First-principles data

manganese vanadium selenide Mn2VSe4 in C2/m, monoclinic; DFT (r2SCAN); u_rms(Se) along a at 298 K 0.100 Å; RMS atomic displacement (Se, b axis, 298 K) 0.097 Å; r.m.s. amplitude of thermal vibration of Se along the c-axis at T = 298 K 0.092 Å
TlErSe2 in R-3m; r²SCAN + spin-orbit coupling; intrinsic Seebeck coefficient along the a axis at 900 K 224 uV/K; intrinsic Seebeck coefficient along the c axis at 900 K 486 uV/K
holmium chromium germanide HoCr6Ge6 in Amm2, orthorhombic; DFT (r2SCAN); one-dimensional r.m.s. amplitude of vibration of holmium atoms at 298 K 0.073 Å; one-dimensional r.m.s. amplitude of vibration of chromium atoms at 298 K 0.072 Å; one-dimensional r.m.s. amplitude of vibration of germanium atoms at 298 K 0.079 Å
BiCa2Ba2AsO in I4mm, tetragonal, at 300 kelvin; r²SCAN+rVV10; frequency below which phonons contribute 50% of κL in 100 nm grains 58 cm⁻¹; frequency below which phonons contribute 90% of κL in 100 nm grains 207 cm⁻¹
lead platinum fluoride PbPtF6 in R-3m, rhombohedral, hole carriers; HSE06 + spin-orbit coupling; maximum power factor divided by relaxation time at 300 K 21 ×10¹⁰ W/(m K² s); maximum power factor divided by relaxation time at 600 K 27 ×10¹⁰ W/(m K² s); maximum power factor divided by relaxation time at 900 K 26 ×10¹⁰ W/(m K² s)
yttrium scandium oxide Y3ScO6 in R-3, rhombohedral, at 600 kelvin; DFT (r2SCAN); cubic anharmonic force as a percentage of the harmonic force at classical thermal displacements 19; percentage contribution of four-phonon processes to the scattering of heat-carrying phonons 4; percentage of κ_lat carried by phonon coherences 12
MgGeP2 in P-4m2; DFT (r2SCAN); high-frequency relative permittivity 8.89; ionic dielectric constant 2.32; RI 2.98; birefringence 0.155; reflectance R (hν < Eg) 0.248; αel 15.2 Å³ per formula unit
NbPt2 in Immm; DFT (r2SCAN); phonon energy ħω below which 50% of the resistivity ρ(77 K) arises 14 meV
ordered Cd0.25Zn0.75Se in Amm2, orthorhombic; r²SCAN+rVV10; u_rms(Se) along a at 298 K 0.105 Å; RMS atomic displacement (Se, b axis, 298 K) 0.107 Å; r.m.s. amplitude of thermal vibration of Se along the c-axis at T = 298 K 0.105 Å
potassium praseodymium palladium oxide KPrPdO3 in C2/m, monoclinic; DFT (r2SCAN) (remark: 4f levels left out); distance to the convex hull 0.0 meV atom⁻¹; theoretical density 5.85 g/cm³
ordered Hf0.5Ti0.5S2 in P2/m, monoclinic; r²SCAN + spin-orbit coupling (remark: The undoped crystal's own electrons and holes change the coefficient by 10 μV/K or more up to 10¹⁹ per cm³ at 600 K and up to 10¹⁹ at 900 K, and the second set's often at heavier doping and lower temperature too. Those values hang on the gap, and on giving electrons and holes the same relaxation time. r2SCAN usually makes a gap too narrow. HSE06 gives these bands a gap of 1.08 eV); Seebeck coefficient at zero doping and 300 K with 1/τ(E) ∝ DOS(E) -79 uV/K; Seebeck coefficient at zero doping and 600 K with 1/τ(E) ∝ DOS(E) 158 uV/K; Seebeck coefficient at zero doping and 900 K with 1/τ(E) ∝ DOS(E) 188 uV/K
CsLuS2 in R-3m, at 300 K; r²SCAN+rVV10; median mean free path of heat-carrying phonons 29 nm; median group velocity vg of the heat carriers 1.9 km/s; median lifetime of heat-carrying phonons 15 ps
barium lanthanum niobium oxide Ba2LaNbO6 in Pn-3, cubic; DFT (r2SCAN) (remark: has imaginary modes; without LO-TO splitting); top zone-centre optical mode 776 cm⁻¹
bismuth octaborate in P-1, triclinic, hole carriers; HSE06 + spin-orbit coupling; Seebeck coefficient S at T = 300 K and doping concentration 1e+18 cm⁻³ 550 uV/K; Seebeck coefficient S at T = 300 K and doping concentration 1e+19 cm⁻³ 352 uV/K; Seebeck coefficient S at T = 300 K and doping concentration 1e+20 cm⁻³ 158 uV/K; Seebeck coefficient S at T = 300 K and doping concentration 1e+21 cm⁻³ 27 uV/K
CaMgSi in Pnma, holes; HSE06 + spin-orbit coupling; Seebeck coefficient S at T = 300 K and doping concentration 1e+18 cm⁻³ 366 uV/K; Seebeck coefficient S at T = 300 K and doping concentration 1e+19 cm⁻³ 182 uV/K; Seebeck coefficient S at T = 300 K and doping concentration 1e+20 cm⁻³ 78 uV/K; Seebeck coefficient S at T = 300 K and doping concentration 1e+21 cm⁻³ 37 uV/K
BaCaMgSb2 in Cmc21; r²SCAN+rVV10; largest phonon frequency in the Brillouin zone 281 cm⁻¹; highest LO phonon frequency at Γ 272 cm⁻¹; average phonon frequency 131 cm⁻¹; θD (from mean phonon frequency) 250 K; width of the widest forbidden frequency range between phonon bands 12 cm⁻¹; ZPE 24.3 meV atom⁻¹
Tm2CrS4 in Pca21; DFT (r2SCAN) (remark: 4f levels left out); spontaneous polarization 9.5 μC/cm²; upper bound on the polarization switching barrier 3.2 meV atom⁻¹; potential-well depth of the polar phase (upper limit) 1.4 meV atom⁻¹; upper bound on the theoretical polarization switching field 9.5 MV/cm; energy of the nonpolar reference structure relative to the polar phase 1.4 meV atom⁻¹
BiBa4PO in I4mm, tetragonal; r²SCAN + spin-orbit coupling (remark: The undoped crystal's own electrons and holes change the coefficient by 10 μV/K or more up to 10¹⁸ per cm³ at 600 K and up to 10¹⁹ at 900 K, and the second set's often at heavier doping and lower temperature too. Those values hang on the gap, and on giving electrons and holes the same relaxation time. r2SCAN usually makes a gap too narrow. HSE06 gives these bands a gap of 0.69 eV); intrinsic conductivity per unit relaxation time (σ/τ) at T = 300 K 5.5e-05 ×10¹⁸ per Ω m s; intrinsic conductivity per unit relaxation time (σ/τ) at T = 600 K 0.020 ×10¹⁸ per Ω m s; intrinsic conductivity per unit relaxation time (σ/τ) at T = 900 K 0.18 ×10¹⁸ per Ω m s
Sr2CuP2O8 in C2/m, monoclinic; DFT (r2SCAN); one-dimensional r.m.s. amplitude of vibration of strontium atoms at 298 K 0.090 Å; one-dimensional r.m.s. amplitude of vibration of copper atoms at 298 K 0.082 Å; one-dimensional r.m.s. amplitude of vibration of phosphorus atoms at 298 K 0.079 Å; one-dimensional r.m.s. amplitude of vibration of oxygen atoms at 298 K 0.103 Å
intermetallic LuRhAl in Pnma, orthorhombic; DFT (r2SCAN); superconducting energy gap 0.11 meV; London penetration depth λL 63 nm; SC coherence length (ξ) 560 nm; renormalized Sommerfeld coefficient γ0(1 + λep) 5.3 mJ/(K² mol of formula units); Fermi-level density of states g(EF) summed over spin 0.51 per eV per atom; intraband plasma frequency Ωp 3.9 eV
AgZnCrF6 in P-31c; r²SCAN+U; vibrational Helmholtz energy A_vib at 50 K 49 meV atom⁻¹; vibrational Helmholtz energy A_vib at 100 K 46 meV atom⁻¹; vibrational Helmholtz energy A_vib at 200 K 32 meV atom⁻¹; vibrational Helmholtz energy A_vib at 298 K 8 meV atom⁻¹; vibrational Helmholtz energy A_vib at 600 K -102 meV atom⁻¹; vibrational Helmholtz energy A_vib at 1000 K -306 meV atom⁻¹
Ca2VO7As in Cm, monoclinic, n-type conduction; HSE06 + spin-orbit coupling (remark: The electrons are so heavy that they may hop rather than move in bands, which the calculation assumes); Seebeck coefficient S at T = 300 K and doping concentration 1e+18 cm⁻³ -809 uV/K; Seebeck coefficient S at T = 300 K and doping concentration 1e+19 cm⁻³ -611 uV/K; Seebeck coefficient S at T = 300 K and doping concentration 1e+20 cm⁻³ -413 uV/K; Seebeck coefficient S at T = 300 K and doping concentration 1e+21 cm⁻³ -218 uV/K
scandium digermanide in I41/amd, tetragonal; DFT (r2SCAN); phonon cutoff energy 34 meV
NaCl-type cadmium(II) sulfide; DFT (r2SCAN); Fröhlich coupling constant αh 1.6; electron Fröhlich coupling constant 0.92